Calculated properties

At the LDA level, tetragonal Ga₄SnAs₂Se [I-42m] shows a lowest optical phonon frequency at Γ (imaginary shown as negative) of 63.23 cm^-1. At the MS0 level, rhombohedral ordered Mg₀.₅Hg₀.₅O [R-3m] (at 12 GPa) shows a calculated band gap of 1.94 eV. According to PBE0-1/3+SOC, monoclinic ordered Cs₀.₅Rb₀.₅GeF₃ [Pm] (at the lattice parameters of CsKGe₂F₆) has a calculated minimum vertical band gap of 6.190 eV. According to r2SCAN, Heusler VFe₂Ga has a formation energy of -0.13 eV per atom.